* InGa5Te4S2 (space group Cm), freestanding sheet, 1 layer: r²SCAN+D3(BJ) direction-averaged hole mass mh (harmonic mean) 0.317 mₑ
* Cu2CoTi3S8 (space group R-3m), bromine replacing sulfur (next to 1 Cu and 3 Ti), 1 in 16: r²SCAN+rVV10 (remark: doubtful: it includes the strain energy of another functional's geometry) substitutional energy 0.2 eV